First-principles data

| Formula | Symmetry | Case | Functional | Remark | Hole conductivity effective mass (directional harmonic mean) [m_0] |
|---|---|---|---|---|---|
| Cu1 I1 O3 | P63 | - | DFT-PBEsol | doubtful | 1.779 |
| Ge1 Hf2 O8 Sn1 | Cmm2 | - | rSCAN | - | 1.807 |
| Ge1 O7 Sc2 Si1 | Cm | +1.6% (001) biaxial strain | r²SCAN+rVV10 | doubtful | 2.410 |
| Ge1 Hf2 O6 | C222 | +1% (100) biaxial strain | PW91 | doubtful | 2.857 |